Calculated properties

| Crystal | Symmetry | System | Method | Remark | Result |
|---|---|---|---|---|---|
| zircon (ZrSiO4) | - | substitutional lanthanum on the silicon site, chemical potentials referenced to the elemental phases | HSE06 hybrid DFT | a hybrid suits this metal reservoir poorly; not checked against measurements | E_form (EF at midgap) 4.40 eV; stable charge state q at midgap EF -1 e; energy of formation for net charge +3 with the electron chemical potential at the VBM 2.19 eV; energy of formation for net charge +2 with the electron chemical potential at the VBM 2.82 eV; energy of formation for net charge +1 with the electron chemical potential at the VBM 3.49 eV; energy of formation for net charge -1 with the electron chemical potential at the VBM 7.63 eV |
| amorphous HfO2 with 6.7 OH/nm² | - | reaction PH2(tBu) → C4H10P* + H* (by P-H scission, with the H going to the surface's O; PH2(tBu) = (tert-butyl)phosphine), 1.19 nm² surface unit cell, gas-phase pressure of 10 Pa | transition-state theory on optB88-vdW//r²SCAN+rVV10 | r2SCAN+rVV10 missed its lab check on sticking probabilities; one patch of a glass that a learned potential made; other bonds change too | Arrhenius activation energy referenced to the adsorbed state at 250 °C 1.10 eV; base-10 logarithm of the unimolecular rate constant from the adsorbed state in s⁻¹ at 250 °C 1.6; log10 of the rate constant of the reverse reaction in s⁻¹ at 250 °C 11.8; base-10 logarithm of the per-site forward rate in s⁻¹ at 250 °C, assuming no reverse reaction -1.6 |
| amorphous oxide with a metal composition of In:Ga:Zn = 1:1:4 | - | Zn atom (bonded to 4 O at 1.94 to 2.03 Å), pristine structure from quench run 3 | r2SCAN meta-GGA | such values missed their lab check; a learned potential made the glass | zinc-67 quadrupolar coupling C_Q -15.2 MHz; EFG asymmetry parameter η 0.85 |
| MoP | P-6m2 | free-standing 1.13 nm thick (11-20) film, 7 atomic layers | RPBE on rescaled r²SCAN geometries | functionals differ widely on its moments | DOS at EF 0.668 states/(eV atom) |